Within DFT-PBEsol, B2 NiAl in Pm-3m is found to have a near-Fermi-level density of states (DOS, window half-width ≈ 0.2 eV) of 0.412 states/eV per atom and a mean Fermi velocity ⟨vF⟩ of 7.036 10⁵ m/s.

Within DFT-HSE06, LaSi2Al2 in I4/mmm (constrained to the LaGa2Al2 lattice) is found to have a near-Fermi-level density of states (DOS, window half-width ≈ 0.2 eV) of 0.471 states/eV per atom.

WS in I4_1md (constrained to the NbS lattice) was studied in WC, where its near-Fermi-level density of states (DOS, window half-width ≈ 0.2 eV) equals 0.803 states/eV per atom and its mean Fermi velocity ⟨vF⟩ equals 3.952 10⁵ m/s.

Within DFT-HSE06, Zr3CoNi2Al3 in P-62m is found to have a near-Fermi-level density of states (DOS, window half-width ≈ 0.2 eV) of 0.468 states/eV per atom.